{"compound": "Ag2AlAsS4", "space_group": "P1", "system": "P-on-As substitution (PAs), 1 in 4", "method": "HSE06", "remark": "doubtful: it includes the strain energy of another functional's geometry", "energy of substitution [eV]": -0.01}
{"compound": "H-type La2Si2O7", "system": "In-on-La substitution (InLa) (site 1 of 4), 1 in 8", "method": "r2SCAN", "energy of substitution [eV]": 6.70}
{"compound": "CdO", "space_group": "P3m1", "system": "Al-on-Cd substitution (AlCd) (site 2 of 6), 1 in 24", "method": "SevenNet-l3i5 (machine-learned potential)", "energy of substitution [eV]": -4.51}
{"compound": "In3Se4", "space_group": "R-3m", "system": "Ti substituting for In (3-fold site), 1 in 12", "method": "r²SCAN+rVV10", "remark": "doubtful", "energy of substitution [eV]": -1.06}
{"compound": "CdSiP2", "space_group": "I-42d", "system": "Se substituting for Si, 1 in 8", "method": "PET-OMat-S (machine-learned potential)", "energy of substitution [eV]": 2.82}
{"compound": "WTiMo2S8", "space_group": "Pmm2", "system": "Sb-on-Mo substitution (SbMo) (site 2 of 2), 1 in 4", "method": "MS0", "remark": "doubtful: it includes the strain energy of another functional's geometry", "energy of substitution [eV]": 3.83}
{"compound": "Sc4Rh2Ga", "space_group": "R-3m", "system": "Zn-on-Ga substitution (ZnGa), 1 in 4", "method": "PBEsol", "energy of substitution [eV]": 0.60}
{"compound": "Ba3Zr2TaO9", "space_group": "P-3m1", "system": "N-on-O substitution (NO) (next to 2 Zr), 1 in 18", "method": "HSE06", "remark": "doubtful: it includes the strain energy of another functional's geometry", "energy of substitution [eV]": 2.63}
{"compound": "alpha-PbO", "space_group": "P4/nmm", "system": "As-on-Pb substitution (AsPb), 1 in 16", "method": "r²SCAN+rVV10", "remark": "doubtful", "energy of substitution [eV]": 1.47}
{"compound": "Sc3In2Al", "space_group": "P4/mmm", "system": "Cd-on-In substitution (CdIn), 1 in 8", "method": "mBEEF", "remark": "doubtful: it includes the strain energy of another functional's geometry", "energy of substitution [eV]": 0.29}
{"compound": "CdGa5Al5O16", "space_group": "Cm", "system": "Sn-on-Ga substitution (SnGa) (site 3 of 4), 1 in 5", "method": "PBEsol+D3(BJ)", "remark": "doubtful: it includes the strain energy of another functional's geometry", "energy of substitution [eV]": 2.53}
{"compound": "HfW3C4", "space_group": "P-1", "system": "Zr substituting for W (site 2 of 2), 1 in 12", "method": "SCAN+rVV10", "remark": "doubtful: it includes the strain energy of another functional's geometry", "energy of substitution [eV]": -3.28}